When a (10-10)-oriented surface of wurtzite AsIn (P63mc) (11.3-Å-thick slab) is calculated with PET-MAD-S 1.6 (machine-learned potential), the specific surface energy is 0.50 J m⁻². In the lab, AsIn (F-43m) shows a surface energy of 0.43 J/m² (single crystal, (110) face, indentation).
When a (100)-oriented surface of InN6Sc5 (C2/m) (14.3-Å-thick slab) is calculated with DFT (PBEsol), the specific surface energy is 2.85 J m⁻².